Simulation summary

HSE06 predicts that a (110) slab of Ru$_4$FeGa$_5$ [P4/mmm] (4.2 Å thin film) (remark: doubtful) has a spin polarisation of the electronic states near the Fermi level of -19.66 %.